DFT results

Calculations on CoRuTiGe (F-43m, No. 216) with PET-OMat-S (machine-learned potential) (remark: without LO-TO splitting) yield a highest zone-center phonon frequency of 242 cm-1.

Calculations on lead at the mercury position (PbHg) in HgCd2Te3 (Cc, No. 9) (1 in 6) with DD-RSH-CAM yield a theoretical widest gap near the Fermi level of 1.028 eV and a theoretical gap between filled and empty levels of 1.028 eV.